DFT results

Formula; Case; Functional; Remark; Ground-state intrinsic atomic orbital charge q_IAO of Si [e]
SiO2 on a 4H-SiC(1-100) substrate; "Si atom (bonded to 3 C at 1.87 to 1.93 Å and 1 Si at 2.51 Å; 1.9 Å from the defect's centre; 5.4 Å into the 4H-SiC from the interface) at a C vacancy (charge -2; 5.6 Å into the 4H-SiC from the interface) in a stack"; HSE06; one small model of the interface; 0.55
model structure 3 for the SiO2-on-Si(001) system; "Si atom (bonded to 1 S at 2.15 Å and 3 Si at 2.30 to 2.36 Å; bonded to the added S; 0.9 Å into the Si from the interface) at a Si dangling bond (backed by three Si, a centre of the Pb family) with added SH (charge 0; 0.3 Å into the amorphous SiO2 from the interface) in a stack"; HSE06; one small model of the interface; 0.14
HfO2 on Si(001) with an interfacial SiO2 layer; "Si atom (bonded to 3 O at 1.61 to 1.70 Å and 1 Si at 2.38 Å; 1.1 Å from the defect's centre; 1.2 Å into the amorphous SiO2 from the SiO2/HfO2 interface nearest the channel's upper face) at an O vacancy (charge 0; 1.6 Å into the amorphous SiO2 from the SiO2/HfO2 interface nearest the channel's upper face) in a stack"; HSE06; one small model of the interface; 1.29
HfO2/SiO2 dielectric stack on the (001) surface of Si0.75Ge0.25 constrained in plane to the Si lattice constant; "Si atom (bonded to 1 O at 1.68 Å, 1 N at 1.70 Å, 1 Si at 2.31 Å and 1 Ge at 2.33 Å; bonded to the added N; 0.7 Å into the Si0.75Ge0.25 from the Si0.75Ge0.25/SiO2 interface at the channel's upper face) at a Si dangling bond (backed by one Ge, one O and one Si) with added NH2 (charge 0; 0.3 Å into the amorphous SiO2 from the Si0.75Ge0.25/SiO2 interface at the channel's upper face) in a stack"; HSE06; "one small model of the interface; the alloy is an ordered stand-in"; 0.97
Si(111)–Si3N4 interface; "Si atom (bonded to 4 N at 1.66 to 1.82 Å; 2.3 Å from the defect's centre; 4.6 Å into the amorphous Si3N4 from the interface) at interstitial H (charge +1; 3.3 Å into the amorphous Si3N4 from the interface) in a stack"; HSE06; one small model of the interface; 1.51
m-HfO2(001) on a-SiO2; "Si atom (bonded to 4 O at 1.60 to 1.64 Å; 7.7 Å from the defect's centre; 4.8 Å into the amorphous SiO2 from the other interface) at interstitial H (charge +1; 1.3 Å into the amorphous SiO2 from the interface) in a stack"; HSE06; one small model of the interface; 1.84